Simulation summary

Calculations on an O atom (bonded to 1 In, 1 Ga and 1 Zn; 3.24 Å from the defect) at an O vacancy (charge 0; the missing O was bonded to 3 In and 1 Ga; nearest metals In at 1.9 Å, In at 2.0 Å, In at 2.5 Å, Ga at 2.5 Å and Ga at 2.9 Å) in amorphous InGaZnO4 with HSE06 on r2SCAN geometries (remark: such values missed their lab check; a learned potential made the glass) yield a quadrupole coupling C_Q of ¹⁷O of -4.81 MHz.